wurtzite-stannite Cu₂ZnSiSe₄ by r2SCAN+rVV10 with independent particles and HSE06's gap, at long wavelengths -> static birefringence Δn (IPA) 0.084, long-wavelength refractive index (IPA) 2.71
Mg3Te2Se in R-3m by an independent-particle absorption spectrum (r2SCAN, shifted to G0W0's gap) -> static birefringence Δn (IPA) 0.021, spread in the absorption edge across light polarizations 0.17 eV, long-wavelength refractive index (IPA) 2.57, ε_∞ (IPA) 6.59, calculated offset of the absorption edge above E_g 0.84 eV